DFT results

According to HSE06 hybrid DFT, In₂AsP (P-4m2, tetragonal) has a calculated least direct gap of 0.83 eV, a density of 5.15 g/cm³ and an energy above competing phases of 7 meV/atom.

According to HSE06 hybrid DFT, ZnMgPN₃ (Cc, monoclinic) has a calculated least direct gap of 5.59 eV.

At the HSE06 hybrid DFT level, AlZn₂CuS₄ (I-4, tetragonal) shows a calculated least direct gap of 2.98 eV, a density of 3.76 g/cm³ and an energy above competing phases of 4 meV/atom.

At the HSE06 hybrid DFT level, Cu2SiSe3 (P31) shows a calculated least direct gap of 1.26 eV.

According to HSE06 hybrid DFT, Ce6VO12 (R-3) has a calculated least direct gap of 0.20 eV.

At the HSEsol level, Cd2SnGeP4 (I-4) shows a calculated least direct gap of 1.48 eV, a calculated band gap with spin-orbit coupling of 1.47 eV, a density of 4.81 g/cm³ and an energy above competing phases of 4 meV/atom.

According to HSE06 hybrid DFT, PdSrTeO₆ (P312, trigonal) has a calculated least direct gap of 3.58 eV, a density of 5.51 g/cm³ and an energy above competing phases of -31 meV/atom.

According to r2SCANh, Al₄GeS₇ (Pmn2₁, orthorhombic) has a calculated least direct gap of 3.69 eV and a density of 2.35 g/cm³.